At the r2SCAN level, cleavage along a (111) plane doped with Sn at Cu sites in cubic Cu (Fm$\bar{3}$m) (4.52 Sn per nm² or 1 per 4 primitive cells of the plane, neutral cell, cut between atomic planes 2.06 Å apart) shows a rigid separation energy (at a rigid opening of 0.25 Å) of 0.231 J/m², a rigid separation energy (at a rigid opening of 0.45 Å) of 0.548 J/m², a rigid separation energy (at a rigid opening of 0.65 Å) of 0.871 J/m², a rigid separation energy (at a rigid opening of 0.9 Å) of 1.226 J/m², a rigid separation energy (at a rigid opening of 1.4 Å) of 1.727 J/m² and a rigid separation energy (at a rigid opening of 2.2 Å) of 2.087 J/m².